First-principles data

vacant O site with NH introduced, near the interface of amorphous SiO2 on amorphous InGaZnO4, 1.3 Å into the amorphous InGaZnO4 from interface 1 | HISS (remark: one site in one model; includes a wider rearrangement of the stack; not checked against measurements) | binding energy with respect to a gas-phase NH radical, positive when bound, with charge q = +1 before and after: 3.93 eV